First-principles data

We ran DFT-r2SCAN on the $\mathrm{Li_{i}}$–$\mathrm{Ag_{Zn}}$ complex in B4 zinc oxide (charge +1, Cs symmetry, local vibrational mode: the 5th highest of 5, mostly of atoms other than the defect's Li, in a phonon gap) (remark: its lab check passed, but had no case like this) and found that its ω$_{harm}$ is 288 1/cm.
When niobium impurity atoms dissolved in hafnium nitride (HfN) [Fm-3m] (Δμ$_i$ ≤ 0 and vacancy E$_f$ ≥ 0 as the only bounds on the rich limits, no limits from other compounds) is calculated with RPBE on r²SCAN geometries (remark: not checked against measurements), the Hf-rich equilibrium activation enthalpy of interstitial diffusion, with its most stable site as the zero of energy is 11.32 eV and the N-rich equilibrium activation enthalpy of interstitial diffusion, with its most stable site as the zero of energy is 12.08 eV.
When the gas-phase dissociation BMe2(acac)⁺ → BMe(acac)⁺ + CH3 (acac: acetylacetonato) is calculated with ωB97M-V//ωB97X-D3(BJ) (remark: not checked against measurements), the dissociation energy at 0 K is 0.05 eV.
We ran transition-state theory on r²SCAN+rVV10 on the reaction N-H* + Fe(iPr-amd)2 → N-Fe(iPr-amd)* + HiPr-amd (first ligand exchange; iPr-amd = N,N'-diisopropylacetamidinato) on β-Si3N4(0001) with 6.0 NH2 and 6.0 NH per nm² (1.50 nm² cell) (remark: this method missed its lab check on barriers; the products lie above the transition state) and found that its common logarithm of the rate constant in s⁻¹ for the adsorbed reactant to cross the barrier at 100 °C is 6.3, its common logarithm of the rate constant in s⁻¹ for the adsorbed reactant to cross the barrier at 200 °C is 7.6, its common logarithm of the rate constant in s⁻¹ for the adsorbed reactant to cross the barrier at 300 °C is 8.5 and its common logarithm of the rate constant in s⁻¹ for the adsorbed reactant to cross the barrier at 400 °C is 9.1.
When the $\mathrm{V_{O}}$–$\mathrm{La_{Hf}}$ complex in monoclinic hafnia [P2$_1$/c] (charge -1, on the O site with 3 Hf at 2.04 to 2.14 Å, atom: Hf with 6 O at 2.03 to 2.28 Å, 2.2 Å from the defect) is calculated with HSE06 ΔSCF on r²SCAN geometries (remark: such values missed their lab check, which had only other elements; the frozen core may make Hf's shifts 10 to 20% too large), the Hf 4f core-level shift relative to the perfect crystal is -1.22 eV.
When Sc-substituted polar orthorhombic Hf$_{0.75}$Zr$_{0.25}$O$_2$ with Sc on 12.5% of cation sites and 3.12% of the O sites vacant to compensate it (unstressed, one Hf$_{21}$Zr$_7$Sc$_4$O$_{62}$ special quasi-random structure, single-domain, long axis labelled 1, positive 3 along the polarization relative to the fluorite parent phase) is calculated with DFT-HSE06 (remark: not checked against measurements; functionals disagree widely), the piezoelectric stress coefficient e$_{33}$ is -0.55 C m⁻².
When a Zn atom (bonded to 5 O; to 4 O without the defect; 2.45 Å from the defect) at interstitial H (charge -1; as a hydroxyl; nearest metals Zn at 2.5 Å, Ga at 2.5 Å, Zn at 2.5 Å, Ga at 2.7 Å and Zn at 3.0 Å) in amorphous oxide with a metal composition of In:Ga:Zn = 1:3:6 is calculated with DFT-r2SCAN (remark: not checked against measurements; a learned potential made the glass; metals trap two of the electrons, and in HSE06 such forms are almost never as stable as charge +1; includes a lasting rearrangement of the glass; without the cell's charged background, about 0.2 eV higher per unit of positive charge; with the core hole its sign may differ), the initial-state ΔBE(Zn 1s) vs. the Zn mean in the defect-free film is -0.21 eV and the initial-state contribution to the Zn 1s binding energy shift, referenced to the same atom with no defect present is 0.08 eV.
We ran LAK on r²SCAN geometries on an H atom (neighbours Zn at 1.64 Å (which has 3 O), In at 1.98 Å (5 O); nearest O at 2.70 and 2.76 Å) at an O vacancy holding one H (charge 0; as H on metal; the missing O was bonded to 3 In and 1 Zn; nearest metals Zn at 1.8 Å, In at 2.2 Å, In at 2.4 Å, In at 2.6 Å and Zn at 3.0 Å) in amorphous InGaZnO4 (remark: not checked against measurements; a learned potential made the glass; it may ionize in a larger cell; this form is never the stable one in HSE06) and found that its ¹H Fermi contact hyperfine coupling is 5.6 MHz, its principal hyperfine parameter A$_{ii}$ of ¹H (smallest in magnitude) is 4.8 MHz, its ¹H hyperfine interaction along the principal axis of second-strongest coupling is 5.0 MHz and its ¹H HFCC (largest-magnitude principal component) is 7.1 MHz.
We ran RPBE on r²SCAN+rVV10 geometries on (0001)-oriented wurtzite Al$_{0.67}$Sc$_{0.33}$N between shorted (110)-oriented tungsten electrodes (8 cation planes thick, ordered alloy with zigzag chains of the rarer cation, bcc W strained to fit the film, abrupt single-domain model, with 2/3 N added for each outermost cation at its top interface, polarized toward the top interface) (remark: not checked against measurements; includes any change in the interface's reconstruction) and found that its uncorrected N incorporation energy at the stoichiometric interface, referenced to N$_2$ at 0 K is -1.48 eV per N added.
We ran r²SCAN+rVV10 on the added W atom (originally bonded to 4 W) on W(110) with a single adatom (surface area of 1.77 nm² per cell) and found that its W Bader charge is -0.19 e and its shortest W–surface bond length is 2.44 angstrom.
When the gas-phase ligand exchange InF3 + Si(CH3)3(N(CH3)2) → In(N(CH3)2)F2 + SiF(CH3)3 is calculated with CCSD(T)//ωB97X-D3(BJ) (remark: not checked against measurements), the 298 K reaction enthalpy is -76.1 kJ mol⁻¹.
We ran RPBE//r²SCAN+rVV10 on the reaction HfI3* + F* + HI(g) → HfI4* + HF(g) at the added Hf atom (originally bonded to 6 F) on HfF$_4$(100) with a single HfF$_4$ unit added (surface area of 1.52 nm² per cell) (remark: not checked against measurements) and found that its energy of reaction for ligand uptake is 0.31 eV.
When V_N near the Al$_2$SiO$_5$/GaN(0001) interface (0.8 Å into the GaN from interface 2, the N face, (000-1), of GaN against Al2SiO5, total charge +1, reaction: among the atoms of the N vacancy + H2, a step that breaks Ga-H and Si-H and forms Ga-H and Si-H) is calculated with r²SCAN + transition-state theory with a kT/h prefactor (remark: one path at one site in one model; a more direct path may be much lower; not checked against measurements), the log10 of the ZPE-corrected forward rate constant in s⁻¹ at 125 °C is 1.2, the log10 of the ZPE-corrected forward rate constant in s⁻¹ at 400 °C is 6.2, the log10 of the backward rate constant in s⁻¹, including ZPE correction, at 125 °C is 1.2 and the log10 of the backward rate constant in s⁻¹, including ZPE correction, at 400 °C is 6.2.
When GaAlAs2 (P-4m2) with Be on 12.5% of the Ga sites (1.4×10²¹ cm⁻³) (ordered alloy, periodic array of neutral dopants, at the undoped r2SCAN lattice, no spin-orbit coupling) is calculated with TASK on r²SCAN geometries (remark: not checked against measurements), the shift of the lowest split CBM level upon doping is 0.072 eV, the spectral weight (split conduction band edge, lowest level) is 50 %, the doping-induced shift of the second-lowest level of the split conduction band edge is 0.308 eV and the spectral weight of the second-lowest level of the split conduction band edge is 45 %.
We ran HSE06-D3(BJ)//r²SCAN+rVV10 on the reaction NH2N(CH3)2(g) → NH2* + N(CH3)2* (dissociative adsorption; NH2 goes to the Sb atom and N(CH3)2 to the Ga atom) at two bonded surface atoms (bare Ga and bare Sb) on bare GaSb(110) (A = 1.58 nm² per surface cell) (remark: r2SCAN+rVV10 missed its lab check on barriers; its electronic state is in doubt) and found that its activation energy from the adsorbed state is 1.85 eV, its transition-state energy relative to the separated reactants is 0.44 eV and its reverse barrier height E$_b$,rev is 1.90 eV.
We ran DFT-r2SCAN on vacancy-mediated Al diffusion in trinickel silicide (Ni$_3$Si) [Pm-3m] (replacing nickel, with a nickel-site vacancy as its partner) (remark: this method missed its lab check; an upper bound) and found that its activation energy of diffusion at a fixed vacancy concentration is 1.02 eV.
We ran DFT-r2SCAN on an O atom (bonded to 3 In and 1 Zn at 2.17 to 2.25 Å) in amorphous oxide with a metal composition of In:Ga:Zn = 10:1:1 (defect-free quenched configuration #5) (remark: such values missed their lab check; a learned potential made the glass) and found that its nuclear quadrupole coupling constant C_Q of ¹⁷O is 3.78 MHz and its electric field gradient asymmetry parameter is 0.23.
When an O atom (bonded to 2 Ga and 1 Zn at 1.81 to 1.97 Å) in amorphous oxide with a metal composition of In:Ga:Zn = 1:1:2 (defect-free quenched configuration #8) is calculated with HSE06 on r²SCAN geometries (remark: such values missed their lab check; a learned potential made the glass), the nuclear quadrupole coupling constant C_Q of ¹⁷O is 5.02 MHz.
We ran DD-r²SCAN on N on O's site next to Zn on Sn's site in rutile SnO2 [P42/mnm] (in its lowest form at each charge) (remark: not checked against measurements) and found that its relaxation volume at charge +3, Fermi level at the top of the valence band is 7.5 Å^3, its Ω$_{rel}$ for q = +3 with E$_F$ at the conduction-band minimum is 33.3 Å^3, its slope of defect formation energy vs. (001) biaxial tensile strain, charge state +3, Fermi level at VBM is -131 meV/%, its minimum ∂E$_{form}$/∂ε over orientations, uniaxial tension along [100] with lateral relaxation, charge state +3, Fermi level at E$_v$ is -48 meV/% and its max. dE_f/dε over orientations (uniaxial stress ∥ [100], tensile ε > 0, q = +3, E$_F$ = E$_{VBM}$) is -4 meV/%.
When Na_i at the C core of the Lomer edge dislocation in silicon carbide (SiC) [F-43m] (Burgers vector 1/2⟨110⟩, line along ⟨110⟩, glide plane (001), core structure: 5/7 ring, one defect per 12.3 Å of line) is calculated with DFT-r2SCAN (remark: this method missed its lab check in Si; the crystal between the cell's cores is strongly sheared), the E$_b$ to the dislocation (q = +1, E$_b$ > 0 attractive) is 4.91 eV.
We ran optB86b-vdW on a parallel bilayer of CdI2-type ZnI2 sliding from AbC AbC to AbC BcA stacking (atomic planes listed from the bottom, A/B/C for anions and a/b/c for cations) (remark: not checked against measurements; sensitive to the choice of valence shells) and found that its interlayer binding energy, AbC AbC stacking is 16.85 meV/Å^2, its sliding barrier out of AbC AbC stacking is 17.81 meV per unit cell, its ΔE$_b$/A for sliding out of AbC AbC stacking is 1.266 meV/Å^2, its sliding barrier starting from the AbC BcA stacking configuration is 12.13 meV per unit cell and its τ$_{max}$ for interlayer sliding out of AbC AbC stacking is 247 MPa.
When an O vacancy with 2 H atoms added near the interface between orthorhombic Hf$_{0.5}$Zr$_{0.5}$O$_2$(100) and amorphous Al$_2$O$_3$ (at a depth of 0.0 Å in amorphous Al$_2$O$_3$ from interface 1) is calculated with TASK (remark: one site in one model; a metastable level in HSE06; the passivant doesn't stay bonded at the defect; a nearby site is lower; a lower state of another sort isn't counted; its depth differs with its charge; the same calculation in HSE06 missed its lab check), the (+4/+3) charge transition level above the VBM of orthorhombic Hf$_{0.5}$Zr$_{0.5}$O$_2$ is 3.76 eV.
When zinc blende AlN with Ga on 16.7% of the cation sites and Y on 16.7% of the cation sites (stress-free, one quasi-random Al32Ga8Y8N48 cell) is calculated with DFT-r2SCAN (remark: not checked against measurements), the cell parameter a is 4.535 angstrom.
When interstitial O in the near-interface region of the SiO$_2$/GaN(1-100) system (0.5 Å into the amorphous SiO2 from interface 1, bonded to 2 Si at charge 0, Fermi level at the VBM of GaN, against O2 molecules) is calculated with HISS (remark: one site in one model; the defect moves or rebonds away from this site; not checked against measurements), the ΔH$_f$ (q = 0) is -1.71 eV.
When an O atom (bonded to 1 In and 2 Ga; 3.46 Å from the defect) at interstitial H (charge -1; as a hydroxyl; nearest metals Ga at 2.5 Å, In at 2.6 Å, In at 2.7 Å, In at 3.0 Å and In at 3.2 Å) in amorphous oxide with a metal composition of In:Ga:Zn = 2:3:1 is calculated with DFT-r2SCAN (remark: such values missed their lab check; a learned potential made the glass; it may ionize in a larger cell; metals trap two of the electrons, and in HSE06 such forms are almost never as stable as charge +1), the nuclear quadrupole coupling constant C_Q of ¹⁷O is 4.40 MHz and the electric field gradient asymmetry parameter is 0.71.
We ran r²SCAN+rVV10 on the band of the antisymmetric Hf-Cl stretch of Cl bonded to Hf (one mode per cell) at the reacting site after the step O-H* + O-HfCl3* → (O)2HfCl2* + HCl (earlier: HfCl4 binds at O-H and loses Cl as HCl) on Si(100)-(2×1), with one OH and one H on each dimer, and every OH on the same side of the row (1.2 nm² cell) (remark: the product may have lower forms) and found that its mean bond length ⟨r⟩ of the stretching bonds is 2.331 angstrom and its bond-projected interatomic force constant in Cartesian coordinates is 15.1 eV/Å².
We ran ωB97M-V/SMD//B3LYP-D4 on the first transition state (TS1) along the pathway by which HBr breaks the Al–P bond of Al(OH)$_2$(H$_2$O)-PH$_2$ (a cluster representing AlP) in water (3 further explicit waters, etchant at 1 mol/L, its parts already together, a path on which the metal first binds the new group; at this point: H transfer) and found that its Al-P WBO (bond to leaving group) is 0.69, its q$_{IAO}$(central Al) is 1.42 e and its IAO charge on the leaving P is -0.12 e.
When the (30-34) surface of cobalt (Co) [P6$_3$/mmc] (non-reconstructed, misoriented from (10-11), terraces capped by a narrowly spaced plane pair, second most energetically favorable edge termination at the PBEsol level, its lowest-coordination site being Co with 7 nearest neighbors) is calculated with r²SCAN+rVV10 on rescaled PBEsol geometries (remark: not checked against measurements; a single point with large forces left, so relaxing it would change the energy), the surface energy σ is 2.94 J/m². Measurements on Co (Fm-3m) find a mean surface energy of 1.95 J/m² (solid at melting point).
When substitutional Ni replacing one N atom at a depth of 4.3 Å beneath the TiN(100) surface is calculated with RPBE on rescaled rev-vdW-DF2 geometries (remark: the same calculation in rev-vdW-DF2 missed its lab check on pure metals), the substitution energy (Ni taken from ferromagnetic solid Ni, N returned to gaseous NH3 minus 3/2 H2) is 3.90 eV.
When the $\mathrm{As_{Te}}$ defect in zinc-blende cadmium telluride [F-43m] is calculated with DD-RSH-CAM (remark: not converged with the cell's size; a lower state may be missing; this method missed its lab check on levels), the ZPL energy for electron capture by the 0 charge state is 1.54 eV, the Franck–Condon relaxation energy on electron trapping by the 0 charge state is 0.21 eV, the average phonon energy for electron capture in charge state 0 is 18 meV, the lower bound on the HR factor for electron capture at charge 0 is 11.7, the classical NMP barrier (e⁻ capture, initial charge state 0) is 2.10 eV and the vertical emission energy for radiative electron capture by the 0 state is 1.33 eV.
When C$_2$H$_6$ on the (001) face of Al/Cu-terminated η2-CuAl in the b < c < a setting is calculated with r²SCAN+rVV10//rev-vdW-DF2 (remark: the same calculation in rev-vdW-DF2 missed its lab check on binding energies), the ΔG$_{ads}$ (harmonic approximation, 200 °C, 10 Pa) is 0.69 eV, the ΔG$_{ads}$ (harmonic approximation, 300 °C, 10 Pa) is 0.87 eV and the ΔG$_{ads}$ (harmonic approximation, 400 °C, 10 Pa) is 1.05 eV.
We ran r²SCAN ΔSCF on an O atom (of a hydroxyl; neighbours Zn at 1.92 Å (which has 4 O), Zn at 2.04 Å (4 O), In at 2.35 Å (6 O); H at 1.000 Å; 1.0 Å from the defect) at interstitial H (charge -1; as a hydroxyl; nearest metals Zn at 2.3 Å, Zn at 2.4 Å, In at 2.8 Å, Zn at 3.0 Å and In at 3.0 Å) in amorphous In-Zn oxide (In:Zn = 1:2) (remark: a learned potential made the glass; it may ionize in a larger cell; metals trap two of the electrons, and in HSE06 such forms are almost never as stable as charge +1; without the cell's charged background, about 0.2 eV higher per unit of positive charge) and found that its O 1s core-level binding energy shift relative to the O average in the defect-free film is 1.35 eV.